Calculated properties

| Compound | Symmetry | System | Theory | Remark | E<sub>f</sub> [eV] |
|---|---|---|---|---|---|
| tetragonal In<sub>4</sub>P<sub>3</sub>As | I-42m | neutral vacant P site (site 2 of 2), 32-atom supercell, referenced to the pure elements | DFT-PBEsol | doubtful | 2.4 |
| orthorhombic ScAlCS | Pmm2 | neutral Al on the Sc site, 32-atom supercell, referenced to the pure elements | DFT-PBE | - | 0.8 |
| cristobalite-like boron phosphate | - | neutral vacant P site, 30-atom supercell, referenced to the pure elements | SevenNet-l3i5 (machine-learned potential) | - | 15.2 |
| hexagonal cadmium selenide | - | neutral H in an interstitial position, Se-rich environment, 36 atoms per supercell | MACE-MPA-0 (machine-learned potential) | - | 1.1 |
| trigonal HfZr<sub>2</sub>S<sub>6</sub> | P-3m1 | neutral O in an interstitial position, 36-atom supercell, referenced to the pure elements | MACE-MPA-0+D3(BJ) (machine-learned potential) | - | -1.6 |
| GeSi2O6 | C2 | neutral Ge vacancy, 36-atom cell, from the pure elements | DFT-PBEsol | - | 13.0 |
| trigonal GaAlN<sub>2</sub> | P3m1 | neutral Ga on the Al site (site 2 of 3), 48-atom supercell, referenced to the pure elements | DFT-PBE | - | 1.9 |
| monoclinic Ge<sub>2</sub>Si | Cm | neutral vacant Ge site (next to 4 Ge), Ge-rich environment, 30 atoms per supercell | SevenNet-l3i5 (machine-learned potential) | - | 1.8 |
| tetragonal WMoO<sub>6</sub> | P4cc | neutral vacant O site (next to 1 W), 32-atom supercell, referenced to the pure elements | DFT-PBE | doubtful: the cell's symmetry or starting geometry may have kept it from a lower structure | 2.4 |
| In2GaAl3N6 | P3m1 | neutral In-on-Al antisite (site 2 of 3), 36-atom cell, from the pure elements | MACE-MPA-0 (machine-learned potential) | - | 2.9 |
| WNbTe4 | - | neutral tellurium vacancy (next to 1 Nb and 2 W) in a sheet, relative to the pure elements, supercell of 36 atoms | SevenNet-l3i5 (machine-learned potential) | - | 1.8 |
| gallium antimonide | - | neutral Ga on the Sb site, Ga-rich environment, 32 atoms per supercell | DFT (LDA) | doubtful: it includes the strain energy of another functional's geometry | 0.5 |